Within GGA-PBEsol, polar orthorhombic ZrO₂ (space group Pca2_1) with 6.25% of the cations replaced by Ga and 6.25% by Nb (stress-free, one quasi-random Zr28Ga2Nb2O64 cell, uniform polarization reversal through the tetragonal structure) (remark: not checked against measurements) is found to have a switching barrier of 21.8 meV per formula unit, an energy of the reversed state relative to the start, with the dopants left in place of 3.1 meV per formula unit and a spontaneous polarization (half the charge switched along c) of 49.8 μC/cm². Within r²SCAN, polar orthorhombic Hf₀.₅Zr₀.₅O₂ (space group Pca2_1) with 6.25% of the cations replaced by Ca and 6.25% by W (stress-free, one quasi-random Hf14Zr14Ca2W2O64 cell, uniform polarization reversal with the polar and spacer layers swapping roles) (remark: not checked against measurements) is found to have a switching barrier of 34.8 meV per formula unit, an energy of the reversed state relative to the start, with the dopants left in place of -4.3 meV per formula unit and a spontaneous polarization (half the charge switched along c) of 50.9 μC/cm².